{"compound": "gas-phase dissociative ionization e⁻ + acnac → CH3C(O)CHC(CH3)N + CH3⁺ + 2 e⁻", "system": "parent molecule: the neutral radical of the 4-methylamino-3-penten-2-onato ligand", "method": "r2SCAN-D4//ωB97X-D3(BJ)", "remark": "not checked against measurements", "thermochemical onset at 0 K [eV]": 12.93}
{"compound": "gas-phase dissociative ionization e⁻ + AlMe2(SH) → AlMe2 + SH⁺ + 2 e⁻", "method": "B2GP-PLYP-D3(BJ)//ωB97X-D3(BJ)", "remark": "not checked against measurements", "thermochemical onset at 0 K [eV]": 14.45}